[r2SCAN] Ti3GeO8 (space group P2/m, No. 10): electronic permittivity = 6.14, lowest optical vibration at Γ = 80 cm⁻¹, highest vibration at Γ, with the longitudinal shift = 822 cm⁻¹
[r2SCAN] Nb2ReOs (space group Fm-3m, No. 225): bulk modulus = 283 GPa
[r2SCAN] (123) Mn5Co6Ga surface (space group Immm, No. 71): surface energy = 2.3 J/m2
[r2SCAN] CuHg2BS4 (space group I-4, No. 82): density = 6.53 g/cm³, energy above competing phases = 35 meV/atom, cohesive energy = 3.15 eV/atom
[r2SCAN] LiCaGaF6 (space group P-31c): shear modulus = 35 GPa, Young's modulus = 90 GPa
[r2SCAN] ScAl53N54 (space group R3): calculated band gap = 4.8 eV
[r²SCAN+rVV10] Ga2SiTe (space group P-4m2, No. 115): volume = 25 Å³/atom
[r²SCAN+rVV10] wurtz-kesterite copper zinc silicon selenide: magnetic moment = 0.0 μB/atom